crystal & case & functional & remark & Zn 1s binding energy shift in the initial-state approximation, relative to the Zn mean in the pristine film [eV] & initial-state chemical shift of the Zn 1s XPS binding energy from the same atom's defect-free value [eV] \\
\hline
amorphous-phase InGaZnO4 & Zn atom (bonded to 5 O; 3.00 Å from the defect) at interstitial H (charge -1; as H on metal; nearest metals In at 1.8 Å, In at 2.0 Å, Ga at 2.7 Å, Zn at 2.7 Å and Zn at 3.0 Å) & DFT-r2SCAN & not checked against measurements; a learned potential made the glass; usually not the lowest form at this charge; includes a lasting rearrangement of the glass; without the cell's charged background, about 0.2 eV higher per unit of positive charge; with the core hole its sign may differ & -0.48 & 0.02 \\